First-principles data

MgPtSi [F-43m] by PBEsol+SOC -> elastic constant C44 30.62 GPa, Poisson's ratio (Hill average) 0.381, longitudinal speed of sound in a polycrystal 4.537 km/s, transverse speed of sound in a polycrystal 1.991 km/s, elastic Debye temperature 259.3 K